Calculated properties

Within r²SCAN, interfacial Co at coincident Cu(111)/w-AlN(000-1) (N-terminated) (Γ = 1/0.72 atoms/nm², 13:9 interface supercell, twisted by 13.9°, AlN lattice strained -2.2% and -2.2%) (remark: this method missed its lab check; an idealized interface, with no sites tried inside the AlN; the fracture surfaces are metastable; the conductor would break within itself first; includes a transfer of charge that parted faces wouldn't have) is found to have a change in Griffith work of interfacial separation per solute atom (Rice-Wang, negative if embrittling), solute on the AlN fracture surface of -1.36 eV and a change in interfacial work of separation ΔW_sep per area, solute on the AlN side after fracture of -0.30 J/m2.
Within harmonic transition-state theory on optB88-vdW//rev-vdW-DF2, the elementary step CHOH* → HCO* + H* on Si-terminated MoSi2(10-11) (hexagonal phase) (remark: the same calculation in rev-vdW-DF2 missed its lab check on barriers) is found to have a log10 k_fwd (s⁻¹) at 200 °C of 6.3, a log10 k_fwd (s⁻¹) at 300 °C of 7.4, a log10 k_fwd (s⁻¹) at 400 °C of 8.1 and a log10 of the reverse rate constant in s⁻¹ at 300 °C, per site at unit coverages of -0.9.
The As_N defect in wurtzite aluminum nitride in #186 (defect charge +3, electron spin 1/2, point symmetry ~C1) was studied in HSE06, where its combined contribution of all aluminum atoms to the net spin magnetisation equals 0.15 electrons, its combined contribution of all arsenic atoms to the net spin magnetisation equals 0.51 electrons and its combined contribution of all nitrogen atoms to the net spin magnetisation equals 0.34 electrons.
Within rev-vdW-DF2, HI* on Si-terminated Mo5Si3(110) (remark: some starts fell apart, so it may be short-lived) is found to have a minimum adsorbate–surface I–Mo distance of 2.81 Å and a length of the I–H bond in the adsorbed state of 1.70 Å.
CH2C(CH)N* → CH2CCH* + N* on the Al-terminated θ-CuAl2(001) surface was studied in rev-vdW-DF2 (remark: this method missed its lab check; the surface itself rearranges), where its activation energy from the adsorbed reactant equals 1.37 eV.
Within scalar-relativistic ωB97M-V, an isolated pair of neutral Cu and Kr atoms (lowest electronic state found, relative to the separate atoms) (remark: not checked against measurements) is found to have a potential energy of interaction with the atoms 0.25 Å apart of 10610.3 eV, a potential energy of interaction with the atoms 0.3 Å apart of 6968.3 eV, a potential energy of interaction with the atoms 0.35 Å apart of 4608.3 eV, a potential energy of interaction with the atoms 0.4 Å apart of 3188.0 eV, a potential energy of interaction with the atoms 0.45 Å apart of 2293.0 eV and a potential energy of interaction with the atoms 0.5 Å apart of 1673.0 eV.
Within rev-vdW-DF2//r²SCAN+rVV10, the reaction Cd* + F* + Hhfac(g) → Cd(hfac)* + HF(g) at a top Cd atom (originally bonded to 7 F) on CdF2(111) slab (simulation cell with a 1.50 nm² cross-section parallel to the surface) (remark: not checked against measurements) is found to have a reaction energy ΔE for taking up the ligand of 0.13 eV.
Within r²SCAN+rVV10, Pca2_1 Hf0.5Zr0.5O2:(La,Y) with 3.12% La and 3.12% Y on the cation sublattice and 1.56% charge-compensating V_O on the O sublattice (0 GPa, Hf15Zr15LaYO63 quasirandom supercell, single configuration) is found to have an average low-frequency dielectric constant at constant strain of 23.3, a clamped static relative permittivity along a (long axis) of 20.6, a static dielectric tensor component ε22 at constant strain of 24.3 and a clamped static relative permittivity along the polar axis c of 25.1.
Within r²SCAN+rVV10 on rescaled rev-vdW-DF2 geometries, Ru/Si-terminated CsCl-type RuSi(110) with one Ru atom replaced by Ta at a depth of 4.2 Å (remark: the same calculation in rev-vdW-DF2 missed its lab check on pure metals) is found to have a formation energy of substitutional Ta on the Ru site (referenced to the elemental solids) of 2.31 eV.
the gas-phase dissociative ionization e⁻ + OsO3 → OsO2⁺ + O + 2 e⁻ was studied in ωB97M-V//ωB97X-D3(BJ) (remark: not checked against measurements; spin-contaminated), where its Eth (thermochemical, 0 K) equals 15.97 eV.
Within r²SCAN+rVV10//rev-vdW-DF2, the (100) surface of CuAl in C2/m (outer planes as cut: Al/Cu/AlCu/Cu at depths of 0.0/0.1/1.2/2.3 Å, axes: 12.1 × 4.1 × 6.9 Å) (remark: not checked against measurements) is found to have a surface energy γ of 1.65 J/m2.
Within ωB97X-V, the gas-phase silylation Ru(Me-amd)2(CO)2 + Si2H6 → Ru(Me-amd)(SiH3)(CO)2 + SiH3N(C(CH3)(NCH3))(CH3) (Me-amd: N,N'-dimethylacetamidinate) is found to have a d(Ru–Si) of the new bond in the first product of 2.32 Å, a Mayer bond order of the first product's new ruthenium–silicon bond of 1.08 and a Hirshfeld atomic charge of ruthenium in product 1 of 0.31 e.
the reaction NiCp(NO)(g) + SiH2Cl2(g) → NiSi(s) + 2/3 CpH(g) + 1/3 C2H2(g) + CO(g) + 1/6 H2(g) + 1/2 N2(g) + 2 HCl(g) was studied in r²SCAN+rVV10//rev-vdW-DF2 (remark: this method missed its lab check, putting depositions too far uphill), where its ΔE_rxn (electronic) equals 0.33 eV, its reaction free energy at 200 °C with each gas at 1 bar equals -1.65 eV, its reaction free energy at 300 °C with each gas at 1 bar equals -2.02 eV and its reaction free energy at 400 °C with each gas at 1 bar equals -2.40 eV.
Within transition-state theory on r²SCAN+rVV10, the reaction Hf(NMe2)4 → C8H23HfN4* + H* (by C-H scission; Hf(NMe2)4 = tetrakis(dimethylamido)hafnium) at a full inhibitor layer of trimethoxy(propyl)silane (bound by Si(nPr)(OMe)3 → SiC6H15O3* + ½ H2; 1.8 per nm²), less one molecule per cell, on clean platinum (111) surface (1.67 nm² supercell, gas pressure 10 Pa) (remark: not checked against measurements; with estimated vibrations) is found to have an Arrhenius activation energy Ea with the adsorbed state as initial state, T = 250 °C of 0.87 eV, a lg(A/s⁻¹) for the forward reaction of the adsorbed reactant, T = 250 °C of 13.1, a log k (base 10, k in s⁻¹) for the surface reaction from the adsorbed state at 250 °C of 4.7, a log10 of the back-reaction rate constant in s⁻¹ at 250 °C of 4.0 and a log10 of the reactive sticking coefficient at 250 °C of 0.0.
Within scalar-relativistic MP2, the isolated neutral Mg–Cu diatomic system (lowest-lying state found, measured from the free-atom dissociation limit) (remark: not checked against measurements) is found to have a potential energy of interaction with the atoms 0.45 Å apart of 939.6 eV, a potential energy of interaction with the atoms 0.5 Å apart of 690.6 eV, a potential energy of interaction with the atoms 0.6 Å apart of 397.3 eV, a potential energy of interaction with the atoms 0.7 Å apart of 242.5 eV, a potential energy of interaction with the atoms 0.8 Å apart of 147.6 eV and a potential energy of interaction with the atoms 0.9 Å apart of 88.65 eV.
Within transition-state theory on r²SCAN+rVV10 (no better than guessing on published processes), the initial uptake of tetrakis(dimethylamido)hafnium after the inhibitor 3-hexyne (100 Pa; a full layer wherever it stays) on pristine W(110) compared to a-TiO2 with a surface OH density of 4.1 per nm² (precursor pressure of 10 Pa) (remark: this method missed its lab check on sticking probabilities; first steps on ideal surfaces, not a film's selectivity; one patch of a glass that a learned potential made; this approach missed its lab check on selectivity; uptake on TiO2 is rough; uptake on W(110) is rough) is found to have a log10 of the relative uptake rate on W(110) versus TiO2 at 150 °C of -9.2, a log10 of the relative uptake rate on W(110) versus TiO2 at 250 °C of -19.9 and a log10 of the relative uptake rate on W(110) versus TiO2 at 350 °C of -18.4.
the aqueous cleavage of the Si-O bond of SiH(OSiH3)2-OSiH3 (a cluster model of hydrogen silsesquioxane) by water (3 further explicit waters, in pure water, associative path) was studied in LC-ωPBE-D3(BJ)/SMD//B3LYP-D4 (remark: this method missed its lab check; the change with temperature is unreliable), where its lg(k/s⁻¹) per bond from Eyring theory in pure H2O at 80 °C equals -1.4 and its lg(k/s⁻¹) per bond from Eyring theory in pure H2O at 160 °C equals -0.5.
An In atom (bonded to 6 O; 3.88 Å from the defect) at an O vacancy holding one H (charge +1; as H on metal; the missing O was bonded to 1 In and 3 Zn; nearest metals Zn at 1.8 Å, In at 2.1 Å, Zn at 2.4 Å, Zn at 2.4 Å and In at 3.6 Å) in amorphous phase of In-Ga-Zn-O with 5:1:6 cation stoichiometry was studied in r²SCAN (remark: such values missed their lab check, which had only other elements; a learned potential made the glass), where its ¹¹⁵In quadrupolar coupling constant C_Q equals -158 MHz and its quadrupole asymmetry parameter η equals 0.71.
one Nb atom on free-standing graphene with a divacancy whose 4 rim atoms each carry one H was studied in rev-vdW-DF2 on r²SCAN+rVV10 geometries (remark: the same calculation in r2SCAN+rVV10 missed its lab check), where its energy at the penetration transition state, referenced to the free atom equals -2.46 eV and its energy change from an adatom on the pristine sheet to the transition state for crossing the sheet equals -1.00 eV.
Within HSE06 ΔSCF on r²SCAN+rVV10 geometries, a C atom (in C8H25HfN4; bonded to 3 H and N; C-N 1.45 Å; one of 6 alike) of reacted Hf(NMe2)4 (turned into C8H25HfN4 (with H from the slab, on Hf and O)) on HfO2(001) (monoclinic, hydroxylated, bridging OH at 7.6 nm⁻²) (θ = 0.95 nm⁻²) (remark: not checked against measurements; other products may be lower) is found to have a C 1s XPS chemical shift vs. C bonded to 3 H and one N in gaseous tetrakis(dimethylamido)hafnium of 0.08 eV.
Within r²SCAN+SOC + a Boltzmann size-effect model, hexagonal strontium nickel germanide (SrNi2Ge) in #194 (monocrystalline, zero surface specularity, mean over crystallographic orientations) (remark: not checked against measurements; its bulk resistivity comes from a calculation that missed its lab check) is found to have a resistivity of a 5 nm wide square wire at 295 K of 142 uOhm cm, a resistivity of a 10 nm wide square wire at 295 K of 87.4 uOhm cm, a resistivity of a 20 nm wide square wire at 295 K of 60.7 uOhm cm and a resistivity of a 50 nm wide square wire at 295 K of 45.8 uOhm cm.
Within r²SCAN, a Ga atom (bonded to 4 O at 1.85 to 1.88 Å) in amorphous In-Ga-Zn oxide (In:Ga:Zn = 2:1:1) (defect-free, quenched sample 2) (remark: such values missed their lab check; a learned potential made the glass) is found to have a ⁷¹Ga quadrupole coupling constant (C_Q) of 5.9 MHz and a quadrupole asymmetry parameter η of 0.39.
A Ga atom (bonded to 6 O; to 5 O without the defect; 2.40 Å from the defect) at interstitial H (charge -1; as a hydroxyl; nearest metals Ga at 2.4 Å, Ga at 2.4 Å, Ga at 2.8 Å, Ga at 3.2 Å and Ga at 3.4 Å) in Ga2O3 (amorphous) was studied in r²SCAN (remark: not checked against measurements; a learned potential made the glass; metals trap two of the electrons, and in HSE06 such forms are almost never as stable as charge +1; includes a lasting rearrangement of the glass; without the cell's charged background, about 0.2 eV higher per unit of positive charge; with the core hole its sign may differ), where its ΔEB(Ga 1s, initial state) with respect to the pristine-film Ga average equals -0.45 eV and its initial-state Ga 1s core-level binding energy shift relative to the same atom in the defect-free structure equals -0.36 eV.
The reaction Ru(chd)(CO)3 → Ru(chd)(CO)2* + CO (Ru(chd)(CO)3 = tricarbonyl(1,3-cyclohexadiene)ruthenium) at a full inhibitor layer of (dimethylamino)trimethylsilane (bound by SiMe3(NMe2) + H* → SiC3H9* + C2H7N; 0.7 per nm²) on methylated amorphous SiO2 with 2.8 Si-CH3/nm² and 1.4 OH/nm² (model of SiOCH) (cell footprint 1.45 nm²) was studied in r²SCAN+rVV10 (remark: not checked against measurements; one patch of a glass that a learned potential made; the slab may have a lower form), where its ETS relative to the separated reactants equals 1.06 eV, its Ea from the adsorbed state equals 1.71 eV and its shift of the transition-state energy by the inhibitor, inhibited less uninhibited surface, each at its best site equals 0.14 eV.